Formula, Space group, Case, Method, Remark, Result
GeSSe, "P3m1, #156", "two-dimensional (2D) nanosheet, 1-layer", DFT (LDA), doubtful, valence band maximum below the vacuum level 6.2 eV
HfZn2Ge, P4/mmm, "neutral C interstitial, 32-atom cell, from the pure elements", DFT (PBE), doubtful: it includes the strain energy of another functional's geometry, formation energy E_f 1.2 eV
zinc-blende TiC, "F-43m, #216", "(110) face, 8.3 Å thick", DFT (LDA), doubtful: the gap is so narrow that the bands may be crossed or inverted, calculated minimum direct energy gap 0.285 eV
InPN2, "P3m1, #156", -, DFT (LDA), -, D(E) averaged from about 0.2 eV below to about 0.2 eV above EF 0.227 states/eV per atom
InGaAlAs3, "P1, #1", "neutral antisite aluminum on the gallium sublattice (Al_{Ga}) (site 2 of 2), 24 atoms per supercell, pure elements as reference", revPBE, doubtful: it includes the strain energy of another functional's geometry, formation energy E_f -0.3 eV
2H-WTe2, -, "two-dimensional (2D) nanosheet, 4 layers thick", HSE06@PBE, "doubtful: the step to a band edge, which was taken from another method's bands, may not hold here", valence band maximum below the vacuum level 4.7 eV
ordered InP0.4As0.6, "Cm, #8", "neutral arsenic monovacancy (V_{As}) (site 1 of 3), 30-site supercell", DFT (PBEsol), doubtful, cell spin magnetic moment 0.079 μB; maximum site-projected spin moment 0.010 μB
ordered Sn0.5Si0.5O2, "I4_1/amd, #141", "(110) face, 7.0 Å thick", DFT (PBE), -, mean nearest-neighbour distance 1.741 Å; film thickness measured between the outermost atomic centers 6.630 Å; shortest interatomic contact 1.643 Å
L12 ScIn3, -, "neutral indium monovacancy (V_{In}), Sc-rich case, periodic cell with 32 atoms", PET-MAD-S 1.6 (machine-learned potential), -, formation energy E_f 0.1 eV
Zr2TiPdSi4, "Pm, #6", "germanium substituting for silicon (Ge_{Si}) (next to 2 Pd, 5 Si, 2 Ti and 3 Zr), x_Ge = 25%", TPSS, -, D(E) averaged from about 0.4 eV below to about 0.4 eV above EF 0.437 states/eV per atom
In6AlP5As2, "R3m, #160", -, PET-OMAD-S (machine-learned potential), -, formation energy per atom -0.2 eV/atom
ordered Si0.5Ge0.5, "Cm, #8", "neutral silicon monovacancy (V_{Si}) (site 2 of 6), Si-rich case, periodic cell with 36 atoms", revPBE, doubtful: it includes the strain energy of another functional's geometry, formation energy E_f 2.3 eV
CuPt-ordered GaAs0.5Sb0.5, -, -, PET-OMAD-S (machine-learned potential), -, formation energy per atom -0.2 eV/atom
NbMoS4, "Pmma, #51", "bismuth substituting for niobium (Bi_{Nb}), 1 of 4 replaced", GFN1-xTB (tight binding), doubtful: it relaxed to a cell whose proportions differ from the given one's by over 8%, D(E) averaged from about 0.4 eV below to about 0.4 eV above EF 0.617 states/eV per atom
Zr2Br3Cl5, P1, -, HSE06@PBE, -, calculated bandgap 4.5 eV
ordered Hf0.5Ti0.5Ge0.5Si1.5, "C2, #5", "(100) face, 6.5 Å thick", DFT (PBE), doubtful, D(E) averaged from about 0.2 eV below to about 0.2 eV above EF 0.573 states/eV per atom